RPBE predicts that Mg3ZnO4 in Pm-3m (+2.4% uniaxial strain along [111], other dimensions held) has an energy relative to the unstrained cell of 5.251 meV/atom and a uniaxial stress, positive in tension of 7.120 GPa.

revPBE+D3(BJ) predicts that In₄PAs₂Sb in Cm (-2.25% (001) biaxial strain, out-of-plane dimension fixed) has an energy relative to the unstrained cell of 11.90 meV/atom and a mean in-plane stress, positive in tension of -3.103 GPa.

DFT-PBEsol predicts that KZn2BO3Cl2 in R32 (-0.8% biaxial strain in the (0001) plane) has an energy relative to the unstrained cell of 1.033 meV/atom.

DFT-PBE predicts that SnS2 in Fd-3m (+1% biaxial strain in the (001) plane) has an energy relative to the unstrained cell of 0.937 meV/atom and a mean in-plane stress, positive in tension of 0.601 GPa.

DFT-PBE gives a 2D form of ordered SnS₀.₅Te₀.₅ (in-plane strain: +4%, biaxial) an energy relative to the unstrained cell of 27.32 meV/atom and a mean in-plane stress, positive in tension of 2.045 N/m.

DFT-PBEsol predicts that GeSiSb₂O in Cc ([001] axis strained uniaxially by -1%) has an energy relative to the unstrained cell of 0.112 meV/atom and a uniaxial stress, positive in tension of -0.340 GPa.

PET-OMat-S (machine-learned potential) gives Zr₆FeTe₂ in P6̄2m ([11̄00] axis strained uniaxially by +1.5%) an energy relative to the unstrained cell of 1.686 meV/atom and a uniaxial stress, positive in tension of 1.741 GPa.

DFT-PBE gives Pb₂BiTaO₆ in R3̄ ([112̄0] axis strained uniaxially by -2%) an energy relative to the unstrained cell of 1.993 meV/atom and a uniaxial stress, positive in tension of -1.900 GPa.

DFT (LDA) gives a sheet of SnSe (+0.75% biaxial strain in its plane) an energy relative to the unstrained cell of 1.072 meV/atom and a mean in-plane stress, positive in tension of 0.498 N/m.

DFT (r2SCAN) predicts that Cd₃SeTe₂ in C222 (under biaxial strain of -1.5% in the (100) plane) has an energy relative to the unstrained cell of 3.397 meV/atom and a mean in-plane stress, positive in tension of -1.126 GPa.

DFT-PBE gives hcp Cd (under biaxial strain of -2% in the (0001) plane) (remark: doubtful) an energy relative to the unstrained cell of 9.599 meV/atom.

DFT-PBEsol predicts that K₂CdSe₂O₆ in R3̄m (+1% (0001) biaxial strain, out-of-plane dimension fixed) has an energy relative to the unstrained cell of 1.500 meV/atom and a mean in-plane stress, positive in tension of 1.439 GPa.

PET-OMat-S (machine-learned potential) gives zinc-blende GaSb in F4̄3m ([001] axis strained uniaxially by -0.8%) an energy relative to the unstrained cell of 0.297 meV/atom and a uniaxial stress, positive in tension of -0.407 GPa.

rev-vdW-DF2 predicts that CdGeSb₂Te₅ in P3m1 (-2.25% (0001) biaxial strain, out-of-plane dimension fixed) has an energy relative to the unstrained cell of 10.24 meV/atom and a mean in-plane stress, positive in tension of -2.362 GPa.

PET-MAD-S 1.6 (machine-learned potential) gives TaWMoP₃ in Amm2 ([100] axis strained uniaxially by +2.4%) an energy relative to the unstrained cell of 9.274 meV/atom and a uniaxial stress, positive in tension of 8.590 GPa.

PET-MAD-S 1.6 (machine-learned potential) predicts that Ti₂NbCo₉ in Cmmm ([100] axis strained uniaxially by +3.6%) has an energy relative to the unstrained cell of 12.86 meV/atom and a uniaxial stress, positive in tension of 9.602 GPa.

PET-OMat-S (machine-learned potential) gives Pt₂Ni₂GeSi₃ in Pm (under uniaxial strain of +2% in the [100] direction, other dimensions fixed) an energy relative to the unstrained cell of 3.825 meV/atom and a uniaxial stress, positive in tension of 4.334 GPa.

PET-OMat-S (machine-learned potential) predicts that MoTa₂VO₈ in Cm (under biaxial strain of +1% in the (001) plane) has an energy relative to the unstrained cell of 2.673 meV/atom and a mean in-plane stress, positive in tension of 3.033 GPa.

PET-OMat-S (machine-learned potential) gives ordered Hf₀.₅Ti₀.₅N in P4/mmm (under biaxial strain of -0.5% in the (100) plane) an energy relative to the unstrained cell of 0.779 meV/atom and a mean in-plane stress, positive in tension of -2.354 GPa.

PET-MAD-S 1.6 (machine-learned potential) gives Cd₃TeO₆ in P2₁/c (under biaxial strain of -3% in the (010) plane) an energy relative to the unstrained cell of 15.42 meV/atom and a mean in-plane stress, positive in tension of -6.751 GPa.

PET-OMat-S (machine-learned potential) predicts that β-Mn₂V₂O₇ (under biaxial strain of +3% in the (100) plane) has an energy relative to the unstrained cell of 8.014 meV/atom and a mean in-plane stress, positive in tension of 3.345 GPa.

CHGNet 0.3.0 (machine-learned potential) gives W₃MoGe₃Si₅ in Cm ([001] axis strained uniaxially by -1.6%) an energy relative to the unstrained cell of 0.931 meV/atom and a uniaxial stress, positive in tension of -0.969 GPa.

DFT-PBE gives ordered Zr₀.₅Ti₀.₅O₂ in Cmmm (under biaxial strain of +1.6% in the (100) plane) an energy relative to the unstrained cell of 8.463 meV/atom and a mean in-plane stress, positive in tension of 7.248 GPa.

rigid-ion Morse (force field) gives ordered Ge₀.₂₅Si₀.₇₅O₂ in P2/m (under biaxial strain of +2% in the (010) plane) an energy relative to the unstrained cell of 8.178 meV/atom and a mean in-plane stress, positive in tension of 7.242 GPa.

DFT-PBEsol gives Pt₃NiAl₄ in R3 (under biaxial strain of +2.4% in the (0001) plane) an energy relative to the unstrained cell of 15.12 meV/atom and a mean in-plane stress, positive in tension of 7.034 GPa.

GFN1-xTB (tight binding) gives WMo₃S₅Se₃ in Cm (under biaxial strain of +0.75% in the (100) plane) (remark: doubtful: it relaxed to a cell whose proportions differ from the given one's by over 8%) an energy relative to the unstrained cell of 1.163 meV/atom and a mean in-plane stress, positive in tension of 1.344 GPa.

DFT-PBE gives ordered Ge₀.₄Si₀.₆C in P3m1 (under biaxial strain of +3% in the (0001) plane) an energy relative to the unstrained cell of 30.19 meV/atom and a mean in-plane stress, positive in tension of 13.70 GPa.

DFT-PBEsol predicts that ordered AlAs₀.₈₇₅Sb₀.₁₂₅ in Pm ([010] axis strained uniaxially by -2.4%) has an energy relative to the unstrained cell of 4.455 meV/atom and a uniaxial stress, positive in tension of -2.529 GPa.

optB88-vdW predicts that Nb₃W₄ in Cm (+1.5% shear, axes [010] and [001]) has an energy relative to the unstrained cell of 1.344 meV/atom and a shear stress of 1.674 GPa.

DFT-PBEsol predicts that ZnSiO₃ in Cm ([001] axis strained uniaxially by +1%) has an energy relative to the unstrained cell of 0.263 meV/atom and a uniaxial stress, positive in tension of 0.865 GPa.

optB86b-vdW gives rutile TiO₂ in P4₂/mnm (+3% (100) biaxial strain, out-of-plane dimension fixed) an energy relative to the unstrained cell of 28.90 meV/atom and a mean in-plane stress, positive in tension of 14.32 GPa.

MACE-MPA-0 (machine-learned potential) gives V₂N in I4₁/amd (+3.38% shear, axes [110] and [001]) an energy relative to the unstrained cell of 2.188 meV/atom and a shear stress of 1.937 GPa.